DFT results

Within HSE, MnNb₂O₆ (P4₂/mnm) (lattice parameters set to CuNb₂O₆ values) is found to have a mean distance to the nearest neighbour of 1.975 Å and a mean distance from the Mn site to its 6 nearest neighbours of 2.129 Å.

Within r²SCAN, CoMg₂Zn₃ (R3̄m) (+2.4% [112̄0]/[11̄00] shear strain) is found to have a mean distance to the nearest neighbour of 2.615 Å, a shortest distance from Co to its first shell of neighbours of 2.492 Å and a longest distance from Co to its first shell of neighbours of 2.509 Å.

MoSe₃TeTi (Cm) (lattice parameters set to HfTiSe₃Te values) was studied in r2SCAN+rVV10, where its mean distance to the nearest neighbour equals 2.600 Å and its mean distance from the Mo site to its 6 nearest neighbours equals 2.633 Å.

Al₃As₃In₂Sb₂ (Imm2) (+1.5% equibiaxial strain in (001), other strain components zero) was studied in HSE, where its mean distance to the nearest neighbour equals 2.602 Å, its shortest distance from In to its first shell of neighbours equals 2.667 Å and its longest distance from In to its first shell of neighbours equals 2.789 Å.

Within HSE06+D3, In2Ga4TeS3Se2 (Cm) (+1.5% shear strain between [010] and [001]) is found to have a mean distance to the nearest neighbour of 2.444 Å, a shortest distance from S to its first shell of neighbours of 2.342 Å and a longest distance from S to its first shell of neighbours of 2.543 Å.

Within GGA-PBEsol, FeNi₃S₄ (P4̄3m) (+3% equibiaxial strain in (001), other strain components zero) is found to have a mean distance to the nearest neighbour of 2.166 Å, a shortest distance from Fe to its first shell of neighbours of 2.145 Å and a longest distance from Fe to its first shell of neighbours of 2.145 Å.

Ge₄Si₇Sn (P3m1) (+3% equibiaxial strain in (0001), other strain components zero) was studied in r²SCAN, where its mean distance to the nearest neighbour equals 2.428 Å, its shortest distance from Sn to its first shell of neighbours equals 2.569 Å and its longest distance from Sn to its first shell of neighbours equals 2.622 Å.

Within r²SCAN, HfZrTa4Mo2C6 (Pm) (+1.5% biaxial strain in the (010) plane, other dimensions held) is found to have a mean distance to the nearest neighbour of 2.211 Å, a shortest distance from Ta to its first shell of neighbours of 2.174 Å and a longest distance from Ta to its first shell of neighbours of 2.232 Å.

Ir₇Zr (Fm3̄m) (+2% [110] uniaxial strain, lateral dimensions fixed) was studied in r²SCAN, where its mean distance to the nearest neighbour equals 2.760 Å, its shortest distance from Zr to its first shell of neighbours equals 2.760 Å and its longest distance from Zr to its first shell of neighbours equals 2.816 Å.

Within GGA-PBEsol, Mg₂O₃Zn (I4/mmm) (+1% equibiaxial strain in (100), other strain components zero) is found to have a mean distance to the nearest neighbour of 2.124 Å, a shortest distance from Mg to its first shell of neighbours of 2.119 Å and a longest distance from Mg to its first shell of neighbours of 2.131 Å.

Within r²SCAN, FeLiMgO₃ (Imm2) (+1.5% [001] uniaxial strain, lateral dimensions fixed) is found to have a mean distance to the nearest neighbour of 2.036 Å, a shortest distance from O to its first shell of neighbours of 2.027 Å and a longest distance from O to its first shell of neighbours of 2.272 Å.

Within r²SCAN, IrMo (Pnma) (-3% [001] uniaxial strain, lateral dimensions fixed) is found to have a mean distance to the nearest neighbour of 2.687 Å, a shortest distance from Ir to its first shell of neighbours of 2.676 Å and a longest distance from Ir to its first shell of neighbours of 2.787 Å.

Within GGA-PBEsol, In6Al2O (Fm-3m) (on the lattice of Y6Al2O) is found to have a mean distance to the nearest neighbour of 2.586 Å and a mean distance from the In site to its first shell of neighbours of 2.370 Å.

Within HSE, delafossite CuO₂Y (R3̄m) (+3% equibiaxial strain in (0001), other strain components zero) is found to have a mean distance to the nearest neighbour of 1.963 Å, a shortest distance from Y to its first shell of neighbours of 2.326 Å and a longest distance from Y to its first shell of neighbours of 2.326 Å.

Ag₆Al₆MoTi₂W (Fmmm) (+2.4% [010] uniaxial strain, lateral dimensions fixed) was studied in GGA-PBEsol, where its mean distance to the nearest neighbour equals 2.756 Å, its shortest distance from Al to its first shell of neighbours equals 2.696 Å and its longest distance from Al to its first shell of neighbours equals 2.949 Å.

orthorhombic Al₆Mn (-2.25% [001] uniaxial strain, lateral dimensions fixed) was studied in r²SCAN, where its mean distance to the nearest neighbour equals 2.465 Å, its shortest distance from Mn to its first shell of neighbours equals 2.404 Å and its longest distance from Mn to its first shell of neighbours equals 2.619 Å.

Within r²SCAN, P₄SeY₅ (R3̄m) (lattice parameters set to Sc₅SeP₄ values) is found to have a mean distance to the nearest neighbour of 2.650 Å and a mean distance from the Y site to its 6 nearest neighbours of 2.675 Å.

Within GGA-PBEsol, MnSn₂ (I4/mcm) (+2.4% [001] uniaxial strain, lateral dimensions fixed) is found to have a mean distance to the nearest neighbour of 2.764 Å, a shortest distance from Sn to its first shell of neighbours of 2.784 Å and a longest distance from Sn to its first shell of neighbours of 3.471 Å.

Within GGA-PBEsol, AlAs₂In₃P₂ (P1) (lattice parameters set to In₃AlP₂Sb₂ values) is found to have a mean distance to the nearest neighbour of 2.581 Å and a mean distance from the As site to its 4 nearest neighbours of 2.673 Å.

Nb₅W₄ (I4/mmm) (-1.5% equibiaxial strain in (001), other strain components zero) was studied in r²SCAN, where its mean distance to the nearest neighbour equals 2.750 Å, its shortest distance from Nb to its first shell of neighbours equals 2.753 Å and its longest distance from Nb to its first shell of neighbours equals 3.275 Å.

AuF₆Ti (Fm3̄m) (lattice parameters set to HfAuF₆ values) was studied in r²SCAN, where its mean distance to the nearest neighbour equals 1.956 Å and its mean distance from the Ti site to its 6 nearest neighbours equals 1.902 Å.

Within GGA-PBEsol, CoGa₂MgRh₄ (P4/mmm) (+2.4% [001]/[110] shear strain) is found to have a mean distance to the nearest neighbour of 2.558 Å, a shortest distance from Rh to its first shell of neighbours of 2.543 Å and a longest distance from Rh to its first shell of neighbours of 3.107 Å.

Hf8NiGe3 (P422) (+1.5% shear strain between [100] and [001]) was studied in r²SCAN, where its mean distance to the nearest neighbour equals 2.716 Å, its shortest distance from Hf to its first shell of neighbours equals 2.751 Å and its longest distance from Hf to its first shell of neighbours equals 3.554 Å.

Within GGA-PBEsol, Al₂CrNi₃ (Cmmm) (spiral order, spins rotating in 120° steps) is found to have a mean distance to the nearest neighbour of 2.465 Å.

Cs₂GeMg (Cmcm) (lattice parameters set to Cs₂MgPb values) was studied in r²SCAN, where its mean distance to the nearest neighbour equals 3.373 Å and its mean distance from the Ge site to its 2 nearest neighbours equals 2.645 Å.

AlCuPt₂W₂ (P2₁/m) (-3% equibiaxial strain in (001), other strain components zero) was studied in r²SCAN, where its mean distance to the nearest neighbour equals 2.581 Å, its shortest distance from W to its first shell of neighbours equals 2.644 Å and its longest distance from W to its first shell of neighbours equals 2.933 Å.

Ni5PbSi (P4/mmm) (on the lattice of Ni5GeSi) was studied in r²SCAN, where its mean distance to the nearest neighbour equals 2.300 Å and its mean distance from the Pb site to its 12 nearest neighbours equals 2.566 Å.

Within GGA-PBEsol, Co₅Cu₃ (Pmm2) (lattice parameters set to Rh₃Co₅ values) is found to have a mean distance to the nearest neighbour of 2.467 Å and a mean distance from the Cu site to its 12 nearest neighbours of 2.561 Å.

Within HSE, Al₄CdP₄Te (R3m) (lattice parameters set to CdAl₄P₄Se values) is found to have a mean distance to the nearest neighbour of 2.381 Å and a mean distance from the Te site to its 4 nearest neighbours of 2.687 Å.

MnTe (P42/mnm) (on the lattice of ZnTe) was studied in GGA-PBEsol, where its mean distance to the nearest neighbour equals 2.636 Å and its mean distance from the Mn site to its 4 nearest neighbours equals 2.665 Å.

Within r²SCAN, FeMnNb (Imma) (+2% [100] uniaxial strain, lateral dimensions fixed) is found to have a mean distance to the nearest neighbour of 2.513 Å, a shortest distance from Mn to its first shell of neighbours of 2.382 Å and a longest distance from Mn to its first shell of neighbours of 2.389 Å.

Within r²SCAN, Co₃Ge₄Ni (Pm) (lattice parameters set to Ir₃NiGe₄ values) is found to have a mean distance to the nearest neighbour of 2.419 Å and a mean distance from the Co site to its 10 nearest neighbours of 2.685 Å.